With r2SCAN meta-GGA, we obtain for rhombohedral Mo6BaS8 [R-3, rhombohedral] (wavelength: 555, thickness: 200) a fraction of incident solar radiation absorbed by a flat surface of 64 %, a daylight transmittance at a film thickness of 200 nm of 1 %, a width of the photon-energy range with indefinite permittivity of 0.00 eV and a reflectance contrast between polarisations at 555 nm of 1 points.
With r2SCAN meta-GGA, we obtain for Na2BaPt [Cmcm] a fraction of incident solar radiation absorbed by a flat surface of 46 %, a −ε1/ε2 at 633 nm of 0.63, a 633 nm reflectivity of 56 %, a daylight transmittance at a film thickness of 10 nm of 56 %, a reflectance contrast between polarisations at 633 nm of 33 points and a median-to-maximum ratio of the plasma frequencies along the three principal axes of 0.86.
With r2SCAN meta-GGA, we obtain for tetragonal TlMg2 [I4_1/amd, tetragonal] a fraction of incident solar radiation absorbed by a flat surface of 16 %, a −ε1/ε2 at 300 nm of 3.24, a 300 nm reflectivity of 83 % and a daylight transmittance at a film thickness of 10 nm of 17 %.
Calculations on Nb3Si2 [P4/mbm] with r2SCAN meta-GGA yield a fraction of incident solar radiation absorbed by a flat surface of 43 %, a −ε1/ε2 at 633 nm of 0.00, a 633 nm reflectivity of 55 %, a reflectance contrast between polarisations at 633 nm of 0 points and a median-to-maximum ratio of the plasma frequencies along the three principal axes of 1.